Calculated properties

## Cu2Pb3Se3Te2 (space group R-3m)
r²SCAN results
density: 8.062 g/cm³
mean distance to the nearest neighbour: 2.905 Å
lattice constant a: 4.123 Å
lattice constant c: 52.09 Å
mean distance from the Cu site to its 6 nearest neighbours: 2.713 Å

## Mn2Co21B6 (space group Fm-3m), ε_biax = +0.75% in the (001) plane
PBEsol results
density: 8.589 g/cm³
mean distance to the nearest neighbour: 2.084 Å
shortest distance from Mn to its first shell of neighbours: 2.326 Å
longest distance from Mn to its first shell of neighbours: 2.326 Å
strain normal to the (001) plane: -0.655 %

## SrCaO2 (space group P-3m1)
HSE06 results
density: 4.335 g/cm³
mean distance to the nearest neighbour: 2.476 Å
lattice constant a: 3.427 Å
lattice constant c: 12.03 Å
mean distance from the Ca site to its 6 nearest neighbours: 2.448 Å

## Ti2Ni4AlGa (space group P4/mmm)
r²SCAN results
density: 7.026 g/cm³
mean distance to the nearest neighbour: 2.537 Å
mean distance from the Al site to its 14 nearest neighbours: 2.704 Å

## ScGaO3 (space group P63/mmc)
PBEsol results
density: 4.669 g/cm³
mean distance to the nearest neighbour: 2.035 Å
lattice constant a: 3.304 Å
lattice constant c: 12.24 Å
mean distance from the Ga site to its 6 nearest neighbours: 2.119 Å

## GeSnSeTe (space group P63mc)
r2SCAN+rVV10 results
density: 4.819 g/cm³
mean distance to the nearest neighbour: 2.741 Å
lattice constant a: 3.907 Å
lattice constant c: 20.75 Å
mean distance from the Ge site to its 3 nearest neighbours: 2.618 Å

## InB3AsPSb2 (space group I212121)
r²SCAN results
density: 5.523 g/cm³
mean distance to the nearest neighbour: 2.216 Å
lattice constant a: 5.234 Å
lattice constant b: 5.234 Å
lattice constant c: 21.80 Å
mean distance from the B site to its 4 nearest neighbours: 2.230 Å

## AgCu2Bi4 (space group R-3m)
r²SCAN results
density: 10.31 g/cm³
mean distance to the nearest neighbour: 2.804 Å
lattice constant a: 4.545 Å
lattice constant c: 28.92 Å
mean distance from the Bi site to its first shell of neighbours: 2.937 Å

## AgSb2PSe2 (space group I-4m2)
r²SCAN results
density: 5.595 g/cm³
mean distance to the nearest neighbour: 2.669 Å
lattice constant a: 4.884 Å
lattice constant c: 13.44 Å
mean distance from the Sb site to its 4 nearest neighbours: 2.686 Å

## PtZrSnSe6 (space group P-31c)
r2SCAN+rVV10 results
density: 6.478 g/cm³
mean distance to the nearest neighbour: 2.576 Å
lattice constant a: 6.493 Å
lattice constant c: 12.34 Å

## YBa2Ag3O6 (space group P4/mmm)
r²SCAN results
density: 6.360 g/cm³
mean distance to the nearest neighbour: 2.220 Å
lattice constant a: 4.064 Å
lattice constant c: 12.38 Å
mean distance from the Ag site to its first shell of neighbours: 2.040 Å

## Na2Au2SeS5 (space group C2)
HSE06 results
density: 4.305 g/cm³
mean distance to the nearest neighbour: 2.324 Å
lattice constant a: 6.624 Å
lattice constant b: 11.08 Å
lattice constant c: 7.143 Å
β of the conventional cell: 92.41 °